DFT results

According to B2GP-PLYP-D3(BJ)//ωB97X-D3(BJ), the gas-phase dissociative electron attachment e⁻ + RuH(CO)3 → RuH(CO)2⁻ + CO (remark: not checked against measurements) has a thermochemical threshold energy at 0 K of -0.50 eV.
At the scalar-relativistic r²SCAN level, an isolated pair of neutral He and Os atoms (lowest electronic state found, the interaction energy over the bare nuclei's repulsion) (remark: not checked against measurements; lacks spin-orbit coupling, which matters here) shows a screening function (2 Å apart) of 0.000492, a screening function (2.2 Å apart) of 0.000312, a screening function (2.4 Å apart) of 0.000199, a screening function (2.6 Å apart) of 0.000126, a screening function (2.8 Å apart) of 7.81e-05 and a screening function (3 Å apart) of 4.77e-05.
At the TASK level, a stack of SiO2 on Si(110) (model 2) (at interface 2) (remark: one small model of the interface; the same calculation in HSE06 missed its lab check) shows a valence band offset (VBM of Si less that of amorphous SiO2) of 3.55 eV and a conduction band offset (CBM of amorphous SiO2 less that of Si) of 3.95 eV.
At the harmonic transition-state theory on optB88-vdW//rev-vdW-DF2 level, the reaction CCCCC* → CCCC* + C* on Ru(10-15) (remark: the same calculation in rev-vdW-DF2 missed its lab check on barriers) shows a log10 of the forward rate constant in s⁻¹ (200 °C) of 1.6, a log10 of the forward rate constant in s⁻¹ (300 °C) of 3.6, a log10 of the forward rate constant in s⁻¹ (400 °C) of 5.0 and a log10 of the backward rate constant in s⁻¹ (300 °C, per site at unit coverages) of -1.4.
According to DFT-r2SCAN, V on Al's site in CuAl2 (I4/mcm) (remark: it's magnetic in only some functionals) has a relaxation volume (192-site supercell) of -1.2 Å³, a distance from the defect atom to the nearest Al atom of 2.64 Å, a displacement of the V defect atom from the center of its site of 0.23 Å, a Bader charge of the V defect atom of 0.61 e and a local magnetic moment of the V defect atom along the cell's of 2.22 μB.
According to ωB97M-V/SMD//B3LYP-D4, the intermediate in the aqueous cleavage of the Si-Si bond of Si(OH)-Si across the dimer of a nine-atom cage cut from Si(100) and capped with H (a cluster model of silicon) by OH⁻ (3 further explicit waters, etchant at 1 mol/L, direct path with no adduct; at this point: with the bond broken and a new group on the center) has an intrinsic atomic orbital charge on the central Si of 1.10 e and an intrinsic atomic orbital charge on the leaving Si of -0.41 e.
According to CCSD(T)//ωB97X-D3(BJ), the gas-phase ion-pair formation e⁻ + Si(tBu)F2 → Si(tBu)F⁺ + F⁻ + e⁻ (remark: not checked against measurements) has a thermochemical threshold energy at 0 K of 10.03 eV.
At the r²SCAN + T-matrix and Boltzmann transport level, the Sb_Zn defect in indium gallium zinc oxide (#160) (ordered model, q = +1, n_def = 1×10²⁰ cm⁻³, without phonon-carrier scattering) (remark: this method missed its lab check on dopants that give free carriers; the defect's scattering is probably a little low; the real, disordered material conducts heat much less well) shows a lattice thermal conductivity at 300 K (perpendicular to c) of 14.1 W/(m K) and a lattice thermal conductivity at 300 K (along c) of 9.48 W/(m K).